Compound & Space group & Case & Functional & Lattice part of the thermal conductivity parallel to c at 300 K (Boltzmann transport theory, HSE06 hybrid DFT) [W/(m·K)] \\
\hline
AgCuGa$_2$Te$_2$Se$_2$ & No. 5 & temperature: 300 & HSE06 hybrid DFT & 2.09 \\